First-principles data

Q: What does HSE06 give for a pair made of the F interstitial and the H interstitial (Fᵢ–Hᵢ) in monoclinic ZrO₂ (space group P2₁/c) (charge -1, spin 1/2, about C1 symmetry, nucleus: Zr with 7 O at 2.06 to 2.23 Å, 3.42 Å from the atom with the most spin) (remark: not checked against measurements; this charge is never the stable one)?
A: The CQ(⁹¹Zr) is -25.7 MHz and the quadrupole asymmetry parameter is 0.56.